First-principles data

At the r2SCAN+rVV10 level, hexagonal CsMo3Te3 (P6_3/m, hexagonal) shows a ΔEf of -0.61 eV atom⁻¹. At the r2SCAN meta-GGA level, ThCr2Si2-type Co2PrSi2 (I4/mmm, tetragonal) shows a ΔEf of -0.67 eV atom⁻¹.